Computed values

GaN with dual cation substitution by Ca (16.7%) and Hf (16.7%) in the layered-hexagonal (h-BN-type) phase, layers held planar, film constrained in plane to the (0001) net of the wurtzite phase, equibiaxial strain 0%, alloy modeled by one Ga32Ca8Hf8N48 SQS by r²SCAN (remark: not checked against measurements) -> cell length a 3.355 angstrom, cell parameter c 5.073 angstrom